Calculations on the reaction Ru(C5H5)* + H2 → RuH(C5H5)* + H* (with that H on an atom that held the fragment) on methylated amorphous SiO2 (a model of SiOCH), with 2.8 Si-CH3 and 1.4 OH per nm², carrying the product of O-H* + RuCp2 → O-Ru(C5H5)* + CpH (surface cell area 1.45 nm²) with r2SCAN+rVV10 (remark: one patch of a glass that a learned potential made; the slab may have a lower form) yield a d_TS(H–O) of the bond formed in the reaction of 1.18 Å, a d_TS(Ru–H) of the bond formed in the reaction of 1.76 Å, a H-H distance at the transition state, for a bond that the reaction breaks of 1.12 Å and a lower bound on the imaginary frequency of the transition state of 970 cm-1.